According to EV93, Cs5CuSb2 (R-3m) has an effective mass of electrons of 0.52 mₑ.
At the r2SCAN meta-GGA level, chalcopyrite CuGaTe2 (I-42d) (-0.75% uniaxial strain along [001]) shows a ΔE vs. the undeformed cell of 0.232 meV per atom and a σ_uniaxial (tensile > 0) of -0.363 GPa.
At the DFT (PBEsol) level, InAl2B2N5 (Imm2) (remark: without LO-TO splitting) shows a highest phonon wavenumber at q = 0 (without LO–TO splitting) of 933 cm⁻¹.
According to r2SCAN meta-GGA, In2GaSb2As (P3m1) (remark: metallic, and in good metals electrons carry most of the heat; the lattice part leaves out scattering by electrons, so may be too high) has a wavenumber of the lowest-lying optical phonon at the Brillouin zone centre (negative if imaginary) of 33.64 cm⁻¹, a lattice thermal conductivity (κ_xx + κ_yy + κ_zz)/3 at 300 K of 12.20 W/m·K, a κ_L (⊥ c, 300 K) of 12.98 W/m·K, a κ_ph ∥ c at 300 K of 10.63 W/m·K and a lattice thermal conductivity (κ_xx + κ_yy + κ_zz)/3 at 300 K with one isotope per element of 12.28 W/m·K.
According to HSE06 hybrid DFT, ZrTiVN3 (P312) has a V/N of 10.5 Å³/atom.
According to r2SCAN meta-GGA, Ta2VCN2 (Cm) (on the lattice of Ta2NbCN2) has a room-temperature resistivity of 53.0 μΩ·cm.
According to DFT (PBEsol), La2AgC (R-3m) has a wavenumber of the lowest-lying optical phonon at the Brillouin zone centre (negative if imaginary) of 59.86 cm⁻¹.
According to HSE06 hybrid DFT, ordered NaAuSe1.5S0.5 (Amm2) has an E_form of -0.51 eV per atom.
According to DFT (PBEsol), TaIrGe (F-43m) (remark: without LO-TO splitting) has a highest phonon wavenumber at q = 0 (without LO–TO splitting) of 209 cm⁻¹.
According to r2SCAN+rVV10, NbMoSSe3 (P3m1) has a V/N of 20.7 Å³/atom.
According to PBEsol+D3(BJ), Rb2LiInBr2Cl4 (P-1) (remark: doubtful: it includes the strain energy of another functional's geometry) has an E_form of -1.75 eV per atom.
According to r2SCAN+SOC, ZrMo3Ge2 (I4mm) (on the lattice of ZrTi3Ge2) has a density of states within about 0.2 eV of the Fermi energy of 0.842 states/eV per atom.
According to HSE06+D3, P (R-3m) (at 2 GPa) has a lattice parameter a of 7.738 Å, a cell length c of 10.39 Å, a theoretical density of 2.291 g/cm³, a nearest-neighbor distance averaged over all atoms of 2.175 Å, a minimum first-shell distance around P of 2.175 Å and a maximum distance from P to its first-shell neighbors of 2.176 Å. Experimentally, P (phase not stated) at ambient pressure has a density of 1.82 g/cm³ (300 K).
At the r2SCAN+rVV10 level, AgTeF6 (Fm-3m) (+0.8% biaxial strain in the (111) plane) shows a density of states within about 0.2 eV of the Fermi energy of 0.174 states/eV per atom.
According to r2SCAN+D3(BJ)-ATM, SnC (P3m1) (+0.8% biaxial strain in the (0001) plane) has a calculated E_gap of 0.97 eV.
At the rVV10 level, Ca2TeI2 (R-3m) shows a wavenumber of the lowest-lying optical phonon at the Brillouin zone centre (negative if imaginary) of 48.72 cm⁻¹.